Simulation summary

compound, symmetry, functional, lowest zone-center optical phonon frequency (negative if imaginary) [cm⁻¹]
Nb1 Ni4 Ru2 Si10 W1, C2, MACE-MPA-0 (machine-learned potential), 69.09
YSc4Ru5, P4/mmm, MACE-MPA-0 (machine-learned potential), 42.88
KUF6, R-3, GGA-PBEsol, 68.99
Au2 Ba1 F2 S2 Sr1, P4mm, DFT-LDA, -73.86